## triclinic Fe5W(PO4)6 in P1
r2SCAN+U results
second-order elastic constant C11: 188 GPa
second-order elastic constant C12: 118 GPa
second-order elastic constant C13: 114 GPa
second-order elastic constant C22: 204 GPa
second-order elastic constant C23: 107 GPa
second-order elastic constant C33: 218 GPa

## orthorhombic ordered LaGe1.5Si0.5 in Imm2
DFT-r2SCAN results
second-order elastic constant C11: 100 GPa
second-order elastic constant C12: 51.3 GPa
second-order elastic constant C13: 57.5 GPa
second-order elastic constant C22: 95.1 GPa
second-order elastic constant C23: 68.7 GPa
second-order elastic constant C33: 88.3 GPa

## trigonal Y2Ni3PtGa2 in P3m1
DFT-r2SCAN results
second-order elastic constant C11: 195 GPa
second-order elastic constant C12: 98.1 GPa
second-order elastic constant C13: 62.6 GPa
second-order elastic constant C33: 125 GPa
second-order elastic constant C44: 36.9 GPa
second-order elastic constant C14: 2.9 GPa

## tetragonal BaSrCuO4 in I4mm
DFT-r2SCAN results
second-order elastic constant C11: 198 GPa
second-order elastic constant C12: 68.3 GPa
second-order elastic constant C13: 62.3 GPa
second-order elastic constant C33: 186 GPa
second-order elastic constant C44: 45.0 GPa
second-order elastic constant C66: 63.8 GPa

## tetragonal GdScSi in I4/mmm
DFT-r2SCAN results
second-order elastic constant C11: 128 GPa
second-order elastic constant C12: 48.5 GPa
second-order elastic constant C13: 39.5 GPa
second-order elastic constant C33: 173 GPa
second-order elastic constant C44: 47.5 GPa
second-order elastic constant C66: 73.2 GPa

## orthorhombic Mg4NiSb in Immm
DFT-r2SCAN results
remark: elastically unstable
second-order elastic constant C11: 80.8 GPa
second-order elastic constant C12: 35.7 GPa
second-order elastic constant C13: 24.5 GPa
second-order elastic constant C22: 57.3 GPa
second-order elastic constant C23: 22.4 GPa
second-order elastic constant C33: 104 GPa

## bcc Sn
DFT-r2SCAN results
remark: elastically unstable
second-order elastic constant C11: 44.5 GPa
second-order elastic constant C12: 57.6 GPa
second-order elastic constant C44: 17.5 GPa

## hexagonal Zr5Pb3O in P63/mcm
DFT-r2SCAN results
second-order elastic constant C11: 198 GPa
second-order elastic constant C12: 99.9 GPa
second-order elastic constant C13: 66.2 GPa
second-order elastic constant C33: 211 GPa
second-order elastic constant C44: 38.5 GPa